Simulation summary

Calculations on Hf3ZrO8 (space group P-42m) (-1% uniaxial strain along [001]) with GLLB-SC yield a computed minimum direct energy gap of 7.555 eV.
With GGA-PBE, we obtain for VOs3B4 (space group Cmcm) a total magnetic moment per atom of 0.17 Bohr magnetons per atom.